{"compound": "W₅Si₃", "space_group": "I4/mcm, no. 140", "system": "Siᵢ", "method": "r2SCAN + defect scattering theory", "remark": "not checked against measurements; spin-orbit coupling would change it; another form has nearly the same energy", "residual resistivity in the dilute limit (averaged over directions) [μΩ cm per at.%]": 92.7, "residual resistivity in the dilute limit (along a) [μΩ cm per at.%]": 87.7, "residual resistivity in the dilute limit (along c) [μΩ cm per at.%]": 103}
{"compound": "Al₆Re", "space_group": "Cmcm, no. 63", "system": "Reᵢ", "method": "r2SCAN + defect scattering theory", "remark": "not checked against measurements; only the initial slope, as a whole at.% may add far less; a host atom left its site as it relaxed; may depend on the cell's size; another form has nearly the same energy", "residual resistivity in the dilute limit (averaged over directions) [μΩ cm per at.%]": 119, "residual resistivity in the dilute limit (along a) [μΩ cm per at.%]": 167, "residual resistivity in the dilute limit (along b) [μΩ cm per at.%]": 100, "residual resistivity in the dilute limit (along c) [μΩ cm per at.%]": 90.2}